| compound | space group | system | functional | volume [Å³/atom] |
|---|---|---|---|---|
| AuAlZn | P4/mmm | 2 + 2 superlattice | r2SCAN | 18 |
| orthorhombic LaYIr2Zn intermetallic | Pmmm, #47 | 1:1 superlattice | SevenNet-0 (machine-learned potential) | 21 |